## amorphous In-Ga oxide (In:Ga = 1:2), O atom (neighbours Ga at 1.86 Å (which has 4 O), Ga at 1.87 Å (3 O), In at 2.27 Å (6 O); 2.2 Å from the defect) at an O vacancy (charge 0; the missing O was bonded to 1 In and 2 Ga; nearest metals Ga at 1.2 Å, In at 2.2 Å, Ga at 2.6 Å, Ga at 2.8 Å and Ga at 3.5 Å)
r2SCAN with half a core hole results
remark: such values missed their lab check; a learned potential made the glass
ΔE_onset (O K-edge XAS, relative to the same atom without the defect): -0.20 eV
O K-edge absorption centroid shift relative to the same atom without the defect: -0.62 eV

## amorphous InGaZnO4 with a low mass density of 5.24 g cm⁻³, O atom (of a hydroxyl; neighbours In at 2.20 Å (which has 6 O), In at 2.22 Å (6 O), In at 2.22 Å (6 O); H at 0.982 Å; 0.98 Å from the defect) at interstitial H (charge +1; as a hydroxyl; nearest metals Zn at 2.4 Å, Zn at 2.4 Å, In at 2.7 Å, In at 2.7 Å and In at 2.7 Å)
LAK with a full core hole on r2SCAN geometries results
remark: such values missed their lab check; a learned potential made the glass
ΔE_onset (O K-edge XAS, relative to the same atom without the defect): 2.36 eV
O K-edge absorption centroid shift relative to the same atom without the defect: 1.45 eV

## a-GaZnO (Ga:Zn = 1:2), O atom (of a hydroxyl; neighbours Ga at 1.90 Å (which has 4 O), Zn at 2.04 Å (4 O), Zn at 2.26 Å (5 O); H at 1.011 Å; 1.01 Å from the defect) at interstitial H (charge +1; as a hydroxyl; nearest metals Zn at 2.3 Å, Zn at 2.5 Å, Ga at 2.6 Å, Zn at 2.8 Å and Zn at 2.9 Å)
LAK with a full core hole on r2SCAN geometries results
remark: such values missed their lab check; a learned potential made the glass
ΔE_onset (O K-edge XAS, relative to the same atom without the defect): 1.43 eV
O K-edge absorption centroid shift relative to the same atom without the defect: 1.02 eV

## amorphous mixed oxide of indium, gallium and zinc in the atomic proportions 4:1:1, O atom (neighbours Zn at 1.97 Å (which has 5 O), Ga at 1.97 Å (4 O), In at 2.19 Å (3 O), In at 2.22 Å (6 O); 3.6 Å from the defect) at an O vacancy (charge 0; the missing O was bonded to 3 In; nearest metals In at 1.5 Å, In at 2.3 Å, In at 2.8 Å, In at 3.8 Å and In at 3.9 Å)
r2SCAN with a full core hole results
remark: such values missed their lab check; a learned potential made the glass; includes a lasting rearrangement of the glass
ΔE_onset (O K-edge XAS, relative to the same atom without the defect): 0.50 eV
O K-edge absorption centroid shift relative to the same atom without the defect: 0.13 eV

## amorphous Ga-Zn oxide (Ga:Zn = 2:1), O atom (neighbours Ga at 1.86 Å (which has 4 O), Zn at 2.01 Å (4 O), Zn at 2.06 Å (4 O), Zn at 2.15 Å (4 O); 2.42 Å from the defect) at an O vacancy (charge +2; the missing O was bonded to 2 Ga and 1 Zn; nearest metals Zn at 1.9 Å, Ga at 2.5 Å, Ga at 2.8 Å, Ga at 2.8 Å and Ga at 3.2 Å)
LAK with a full core hole on r2SCAN geometries results
remark: such values missed their lab check; a learned potential made the glass
ΔE_onset (O K-edge XAS, relative to the same atom without the defect): 0.07 eV
O K-edge absorption centroid shift relative to the same atom without the defect: -0.55 eV

## amorphous Ga2O3, O atom (neighbours Ga at 1.75 Å (which has 3 O), Ga at 1.81 Å (4 O); 2.66 Å from the defect) at an O vacancy (charge +2; the missing O was bonded to 3 Ga; nearest metals Ga at 2.4 Å, Ga at 2.5 Å, Ga at 2.7 Å, Ga at 3.1 Å and Ga at 3.7 Å)
r2SCAN with half a core hole results
remark: such values missed their lab check; a learned potential made the glass; includes a lasting rearrangement of the glass
ΔE_onset (O K-edge XAS, relative to the same atom without the defect): -2.34 eV
O K-edge absorption centroid shift relative to the same atom without the defect: -0.62 eV

## amorphous mixed oxide of indium, gallium and zinc in the atomic proportions 3:1:2, O atom (neighbours Zn at 2.02 Å (which has 4 O), Zn at 2.02 Å (4 O), In at 2.08 Å (5 O), In at 2.10 Å (5 O); 2.67 Å from the defect) at an O vacancy (charge +2; the missing O was bonded to 4 In; nearest metals In at 2.0 Å, In at 2.3 Å, In at 2.4 Å, In at 2.4 Å and Ga at 3.3 Å)
r2SCAN with half a core hole results
remark: such values missed their lab check; a learned potential made the glass; includes a lasting rearrangement of the glass
ΔE_onset (O K-edge XAS, relative to the same atom without the defect): -1.53 eV
O K-edge absorption centroid shift relative to the same atom without the defect: 0.06 eV

## amorphous In-Ga oxide (In:Ga = 1:5), O atom (neighbours Ga at 1.84 Å (which has 4 O), Ga at 1.89 Å (4 O), In at 2.20 Å (5 O); 2.44 Å from the defect) at an O vacancy (charge +2; the missing O was bonded to 3 Ga; nearest metals Ga at 2.1 Å, Ga at 2.6 Å, Ga at 2.7 Å, Ga at 3.1 Å and Ga at 3.4 Å)
r2SCAN with a full core hole results
remark: such values missed their lab check; a learned potential made the glass; includes a lasting rearrangement of the glass
ΔE_onset (O K-edge XAS, relative to the same atom without the defect): 0.43 eV
O K-edge absorption centroid shift relative to the same atom without the defect: -0.42 eV

## a-InZnO (In:Zn = 1:2), O atom (neighbours Zn at 1.93 Å (which has 3 O), Zn at 2.01 Å (4 O), In at 2.18 Å (6 O), In at 2.20 Å (5 O); 2.59 Å from the defect) at an O vacancy (charge +2; the missing O was bonded to 3 In and 1 Zn; nearest metals In at 2.2 Å, Zn at 2.2 Å, In at 2.5 Å, In at 2.5 Å and Zn at 3.2 Å)
LAK with a full core hole on r2SCAN geometries results
remark: such values missed their lab check; a learned potential made the glass; includes a lasting rearrangement of the glass
ΔE_onset (O K-edge XAS, relative to the same atom without the defect): -0.43 eV
O K-edge absorption centroid shift relative to the same atom without the defect: -0.07 eV

## a-InZnO (In:Zn = 1:1), O atom (neighbours Zn at 2.04 Å (which has 4 O), Zn at 2.05 Å (4 O), Zn at 2.07 Å (4 O), In at 2.07 Å (4 O); 2.31 Å from the defect) at an O vacancy (charge +2; the missing O was bonded to 2 In and 2 Zn; nearest metals In at 2.1 Å, In at 2.2 Å, Zn at 2.4 Å, Zn at 2.7 Å and Zn at 3.3 Å)
r2SCAN with a full core hole results
remark: such values missed their lab check; a learned potential made the glass
ΔE_onset (O K-edge XAS, relative to the same atom without the defect): -1.12 eV
O K-edge absorption centroid shift relative to the same atom without the defect: 0.20 eV

## a-InZnO (In:Zn = 2:1), O atom (neighbours Zn at 2.03 Å (which has 4 O), Zn at 2.08 Å (4 O), In at 2.09 Å (5 O), In at 2.17 Å (5 O); 3.36 Å from the defect) at an O vacancy (charge +2; the missing O was bonded to 3 In; nearest metals In at 2.0 Å, In at 2.3 Å, Zn at 3.3 Å, In at 3.3 Å and In at 3.6 Å)
LAK with a full core hole on r2SCAN geometries results
remark: such values missed their lab check; a learned potential made the glass; the structure isn't a minimum in HSE06; includes a lasting rearrangement of the glass
ΔE_onset (O K-edge XAS, relative to the same atom without the defect): -0.29 eV
O K-edge absorption centroid shift relative to the same atom without the defect: 0.41 eV

## amorphous In-Zn oxide (In:Zn = 5:1), O atom (neighbours In at 2.08 Å (which has 5 O), Zn at 2.11 Å (4 O), In at 2.20 Å (5 O), In at 2.36 Å (6 O); 2.85 Å from the defect) at an O vacancy (charge 0; the missing O was bonded to 2 In and 1 Zn; nearest metals Zn at 1.7 Å, In at 2.1 Å, In at 2.5 Å, Zn at 2.7 Å and In at 3.0 Å)
LAK with a full core hole on r2SCAN geometries results
remark: such values missed their lab check; a learned potential made the glass; it may ionize in a larger cell
ΔE_onset (O K-edge XAS, relative to the same atom without the defect): -0.31 eV
O K-edge absorption centroid shift relative to the same atom without the defect: -0.06 eV